monoclinic VSnSe4 (space group P2/m, monoclinic), free-standing 2D crystal, 2 layers | PBE+D3(BJ) | density of states N(E) averaged over approximately E_F ± 0.2 eV: 0.492 states/eV per atom | DOS spin polarization near E_F: 55.63 % | largest single-site spin moment (m_max): 0.995 μ_B
(100)-oriented tetragonal MoWSi4 surface (space group P4/nmm, tetragonal), 9.7 Å film | PBE | work function φ: 4.82 eV
orthorhombic Si4C3Ge (space group Pmm2, orthorhombic), point defect Ga_{Si} (next to 2 C), 1 in 16 | r2SCAN | density of states N(E) averaged over approximately E_F ± 0.4 eV: 0.070 states/eV per atom
W2MoS6, point defect V_{W}^× (site 1 of 2) in a sheet, 27-atom cell, from the pure elements | MACE-MPA-0 (machine-learned potential) | defect formation enthalpy ΔH_f: 4.43 eV
monoclinic Mo2ReS3Se3 (space group Cm, monoclinic) | rev-vdW-DF2 | average volume per atom: 19.0 Å³/atom
orthorhombic Sb2Te3 (space group Pnma, orthorhombic), free-standing 2D crystal, 2 layers | PBE+D3(BJ) | cleavage energy: 0.55 J m-2
monoclinic Bi5SbTe9 (space group Cm, monoclinic), free-standing 2D crystal, 2 layers | r2SCAN+D3(BJ) | calculated minimum direct band gap: 0.851 eV
Lu3GaO6 (space group R-3), neutral Ga vacancy (site 2 of 2), 40-atom cell | r2SCAN | total spin moment per cell: 3 μ_B | largest single-site spin moment (m_max): 0.269 μ_B
(100)-oriented rutile TiO2 surface (space group P4_2/mnm, tetragonal), 9.2 Å film | PBEsol | electron affinity χ: 5.25 eV [experiment: TiO2 (rutile, P42/mnm): electron affinity 4 eV (single crystal, derived from Au barrier height, assuming effective mass 9 m0, Au Schottky barrier)]
(010)-oriented monoclinic InGaAlP3 surface (space group Cm, monoclinic), 7.9 Å film | PBEsol | specific surface energy: 0.82 J m-2
tetragonal Y2PCl3 (space group P4/mmm, tetragonal), point defect O_{P}, 1 in 4 | PBEsol | density of states N(E) averaged over approximately E_F ± 0.4 eV: 0.133 states/eV per atom
(11-20)-oriented trigonal Fe3CoPtNi surface (space group P3m1, trigonal), 4.0 Å film | LDA | specific surface energy: 2.52 J m-2
monoclinic HfZrNbTe6 (space group Cm, monoclinic), free-standing 2D crystal, 2 layers | PBE | work function φ: 4.69 eV
trigonal WMoS3Te (space group P3m1, trigonal), point defect V_{S}^× (site 1 of 3), 24-atom cell | PBE+D3(BJ) (remark: doubtful) | total spin moment per cell: 0.122 μ_B | largest single-site spin moment (m_max): 0.037 μ_B
BaAg2TiSe4 (space group I222), (001) surface, 4.2 Å film | PBEsol | electron affinity χ: 4.05 eV
Ga2AlP3 (space group P3m1), Zn substituting for Ga (site 2 of 2), 1 in 8 | PBEsol+D3(BJ) (remark: doubtful: it includes the strain energy of another functional's geometry) | energy of substitution: 1.05 eV
monoclinic Sn2PtSSe5 (space group Cm, monoclinic) | PBE+D3(BJ) | VRH shear modulus G: 20.56 GPa | E_VRH: 51.84 GPa | VRH Poisson's ratio: 0.261
ThCr2Si2-type LaNi2As2 | PET-OMat-S (machine-learned potential) | ΔH_f: -0.83 eV/atom
tetragonal AgIr (space group P4/mmm, tetragonal) | PBE | density of states N(E) averaged over approximately E_F ± 0.4 eV: 1.333 states/eV per atom | DOS spin polarization near E_F: -6.56 %
MnVFe2Co2Si2 (space group P-4m2) | PBE | ρ_calc: 7.298 g/cm3 | mean nearest-neighbour distance: 2.423 Å | average bond length from V to its 8 closest atoms: 2.428 Å | average bond length from Mn to its 8 closest atoms: 2.446 Å
monoclinic GeSi3O8 (space group C2, monoclinic) | PBEsol | calculated largest energy gap near the Fermi level: 4.766 eV | calculated energy gap between occupied and unoccupied states: 4.766 eV
monoclinic ZrSn2S6 (space group C2/m, monoclinic), free-standing 2D crystal, 1 layer | HSE06@PBE | calculated VBM–CBM gap: 1.94 eV
monoclinic MoSTe (space group Cm, monoclinic), free-standing 2D crystal, 3 layers | HSE06@PBE (remark: doubtful) | electron affinity χ: 3.67 eV
Nb2AlC MAX phase, point defect Hf_{Nb}, 1 in 16 | r2SCAN+SOC | density of states N(E) averaged over approximately E_F ± 0.4 eV: 0.335 states/eV per atom
(100)-oriented orthorhombic PtSi surface (space group Pnma, orthorhombic), 8.5 Å film | PBE | density of states N(E) averaged over approximately E_F ± 0.2 eV: 0.358 states/eV per atom
3R-MoS2 (space group R3m, rhombohedral), free-standing 2D crystal, 3 layers | r2SCAN | hole effective mass (harmonic mean over directions): 0.727 mₑ
CsFe2SiAs (space group I4mm), (100) surface, 7.3 Å film | PBE (remark: doubtful: it includes the strain energy of another functional's geometry) | specific surface energy: 0.72 J m-2
hexagonal MoSeTe (space group P6_3mc, hexagonal), free-standing 2D crystal, 2 layers | r2SCAN+rVV10 | electron effective mass m*: 0.58 mₑ
rhombohedral ZrNbC2 (space group R-3m, rhombohedral) | PBE | density of states N(E) averaged over approximately E_F ± 0.4 eV: 0.314 states/eV per atom
HfTiGe2 (space group Amm2), (010) surface, 5.7 Å film | AM05 (remark: doubtful: it includes the strain energy of another functional's geometry) | specific surface energy: 1.82 J m-2
In4TeSeS2 (space group Cm), sheet, 1 layer | PBE+D3(BJ) | cleavage energy: 0.28 J m-2
(001)-oriented B1 TiC surface, 4.3 Å film | PBE | specific surface energy: 1.77 J m-2 [experiment: TiC (Fm-3m): mean surface energy 1.19 J/m² (polycrystal)]